Task: estimate the SCAN result for ordered ScAs₀.₅Sb₀.₅ (R3̄m) (remark: doubtful: it includes the strain energy of another functional's geometry).
Answer: E_f -1.27 eV/atom

Task: estimate the PBEsol result for Ca2CoAlO6 (C2/m).
Answer: E_f -2.33 eV/atom

Q: What does MS-B86bl give for Ba₆MgAu (I4/mmm) (remark: doubtful: it includes the strain energy of another functional's geometry)?
A: The E_f is -0.15 eV/atom.

Q: What does HSE06 give for Ta₂Sn₃S₃Se₇ (P3m1) (remark: doubtful: it includes the strain energy of another functional's geometry)?
A: The E_f is -0.56 eV/atom.

Q: What does PET-OMAD-S (machine-learned potential) give for TiTaSi (I4/mmm)?
A: The E_f is -0.58 eV/atom.

Task: estimate the r2SCAN+D3(BJ) result for C11H17NSe3 (P1).
Answer: E_f -0.06 eV/atom

Task: estimate the PBEsol result for La₅Ag₄Sn (P4/mmm).
Answer: E_f -0.34 eV/atom

Task: estimate the PBEsol result for In₃BiTe₂ (I4/mmm).
Answer: E_f -0.19 eV/atom

Task: estimate the LDA result for BaTl2Se2O8 (R-3m) (remark: doubtful: it includes the strain energy of another functional's geometry).
Answer: E_f -1.45 eV/atom

Task: estimate the rev-vdW-DF2 result for SnCl2O3S2 (P3121).
Answer: E_f -0.88 eV/atom

Q: What does MACE-MPA-0 (machine-learned potential) give for Cu3P (Pm-3m)?
A: The E_f is 0.22 eV/atom.
Experiment gives Cu3P (P63cm) a formation enthalpy of -129 kJ/mol, or -0.3342 eV/atom (298 K, relative to white phosphorus).

Task: estimate the r2SCAN result for Ti4PdPtNi2Si4 (Pm).
Answer: E_f -0.83 eV/atom

Task: estimate the OFR2 result for SrCaAu₂Pb₂ (P3̄m1).
Answer: E_f -0.62 eV/atom

Q: What does PBEsol give for RbCoO₂ (P6₃/mmc)?
A: The E_f is -1.13 eV/atom.

Q: What does HSE06 give for Ti₃Si₄C₇ (R3m) (remark: doubtful: it includes the strain energy of another functional's geometry)?
A: The E_f is -0.21 eV/atom.

Q: What does PET-OMat-S (machine-learned potential) give for Ta5Fe4Co (P4/mmm)?
A: The E_f is -0.15 eV/atom.